Calculated properties

At the r2SCAN ΔSCF on r2SCAN+rVV10 geometries level, a Ti atom (in C3H9O3Ti; bonded to 3 O, and to 2 O of the surface) of the adsorbed product of the step O-H* + Ti(OMe)4 → O-Ti(OMe)3* + MeOH on TiO₂(001) (anatase, hydroxylated, terminal OH at 4.7 nm⁻²) (coverage = 0.78/nm2) (remark: its lab check passed, but had no case like this; the real surface's full reconstruction is left out; its calibration, in a metal, may not carry over; the product may have lower forms; less sure for a transition metal in a compound) shows a core-level Ti 2p3/2 binding energy (from the vacuum level of the adsorbate-free surface, calibrated to one measured line) of 463.07 eV.
According to RPBE on rescaled r2SCAN geometries, HfN (space group Fm3̄m) has a bulk density of states at the Fermi level of 0.315 states/(eV atom).
According to r2SCAN+rVV10, perovskite CaTiO3 with 1 Zn for Ti and 2 Nb for Ti in 8 formula units (lowest arrangement found, stress-free, space group P1) (remark: not checked against measurements) has a share of O in the valence band edge of 0.72, a share of Zn in the valence band edge of 0.24, a share of Ti in the conduction band edge of 0.72, a share of Nb in the conduction band edge of 0.20 and a share of O in the conduction band edge of 0.07.
According to ωB97M-V//ωB97X-D3(BJ), gaseous CoFCl(tmeda)⁻ (in loosely held pieces, anion of: chlorofluoro(tetramethylethylenediamine)cobalt) has a ground-state spin multiplicity of 3.
At the DD-PBE0 on HSE06 geometries level, a substitutional vanadium impurity at the Zr site in monoclinic ZrO₂ (-2 charge state, S = 3/2, symmetry close to C1) shows a net spin on all the O atoms of 0.25 electrons, a net spin on all the V atoms of 2.67 electrons and a net spin on all the Zr atoms of 0.08 electrons.
According to r²SCAN, an H interstitial near the SiO₂/GaN(11̄00) interface (3.3 Å into the amorphous SiO2 from interface 1, bonded to 1 O at charge +1, bonded to 1 Si at charge -1, Fermi level at the VBM of GaN, against H2 molecules) (remark: one site in one model; its depth differs with its charge; not checked against measurements) has a formation energy (charge +1) of -1.66 eV.
According to r2SCAN+rVV10, the reaction Si-O + HBr → Si-Br + H-O of one molecule with one Si-O bond in amorphous Hf2Si2O5N2 (at one 1.6 Å bond picked for a low transition state and for a low product, with the attacked Si bonded to 3 O and 1 N, and the leaving O to 1 Si and 1 Hf at an angle of 137° to the bond) (remark: a learned potential made the glass; other bonds change too; the attacked bond doesn't fully break) has a zero-point correction to the reaction energy (from the free gas and the empty glass) of 0.16 eV.
According to G0W0@ωB97X-D3(BJ)//ωB97X-D3(BJ), gaseous Mg(EtCp)2 (name: bis(ethylcyclopentadienyl)magnesium) has a binding energy of occupied level 1 (counted from the highest, with levels of like energy grouped) of 8.0 eV.
According to PBE0-D3(BJ)/SMD//B3LYP-D4, HCl-induced splitting of Sn(OH)-OSnOH (SnO model cluster) at its Sn–O bond under aqueous conditions (1 M pre-complexed etchant, +3 explicit H2O, new metal-ligand bond forms first) (remark: this method missed its lab check; rough, as its top isn't a saddle; the metal has fewer neighbors than in many solids, so may react far more easily than its film; the metal may hold too few waters; ωB97M-V's barriers on metals are below measured ones; forms with a further bridge, which can be much lower, were left out) has a Gibbs energy barrier at 25 °C (largest rise from the reactants or any minimum reached first) of 22.9 kJ/mol and a log10 of the Eyring rate per bond in s⁻¹ (25 °C, 1 mol/L of preassociated etchant) of 8.8.
At the r2SCAN+rVV10//rev-vdW-DF2 level, the reaction Mo(CH2CHCHCH2)3* → Mo(CH2CHCHCH2)2(CH2CHCHCH)* + H* on Mo(110) precovered with 11.4 H per nm² (1.75 nm² cell) (remark: the same calculation in rev-vdW-DF2 missed its lab check on clean surfaces' barriers; the barrier may be far too high, as the path may not begin at the reactant's lowest pose) shows an activation barrier from the adsorbed reactant of 1.19 eV and an energy of the transition state relative to the gas-phase reactant of -2.55 eV.
At the harmonic transition-state theory on RPBE//rev-vdW-DF2 level, H₂O_ads + I_ads → HI_ads + OH_ads on mixed Al/Cu-terminated η2-CuAl(001) (b < c < a) shows a log10 of the backward rate constant in s⁻¹ (300 °C, per site at unit coverages) of 13.1.
According to r²SCAN, an O atom (bonded to 1 In and 2 Ga; 3.02 Å from the defect) at an O vacancy (charge 0; the missing O was bonded to 3 In and 1 Zn; nearest metals In at 1.8 Å, In at 2.1 Å, Zn at 2.4 Å, In at 2.4 Å and Ga at 2.9 Å) in a-InGaZnO (In:Ga:Zn = 3:1:1) (remark: such values missed their lab check; a learned potential made the glass) has a quadrupole coupling C_Q of ¹⁷O of 4.79 MHz and a field-gradient asymmetry η of 0.44.